r2SCAN+rVV10 predicts that Bi16Te23 (R3m) has a magnetic moment of 0.00 μB per atom.
r2SCAN meta-GGA predicts that CdCu2O4 (I4_1/amd) has a magnetic moment of 0.00 μB per atom.
r2SCAN meta-GGA predicts that BiSiAsO6 (P312) has a magnetic moment of 0.00 μB per atom.
r2SCAN meta-GGA predicts that Cu6O8Pt (C2/m) has a magnetic moment of 0.00 μB per atom.